interstitial hydrogen at the coincidence boundary between RuAl(110) and the O-terminated (0001) surface of α-quartz SiO$_2$, 1 solute per 1.26 nm², 10:6 surface unit cell match, twist angle 0°, SiO$_2$ strain 1.1% and -1% / PBEsol (remark: not checked against measurements; an idealized interface, with no sites tried inside the SiO2; the partner has distorted; the interface was relaxed in a higher electronic state) / segregation energy from an interstitial site in bulk RuAl (negative if bound) (most stable site): -1.01 eV